Computed values

## In2GeSnO7 in Cm, #8
MACE-MPA-0+D3(BJ) (machine-learned potential) results
formation energy: -1.79 eV per atom